When AlNi₅Re (P4/mmm, #123) is calculated with HSE, the theoretical band gap is 0.00 eV.